[DFT (LDA)] AlAs₃Ga₃In₂Sb₃ (P1) (remark: doubtful: it includes the strain energy of another functional's geometry): energy of mixing from GaInSbAs and GaAlSbAs in the Pmm2 structure = 0.886 meV/atom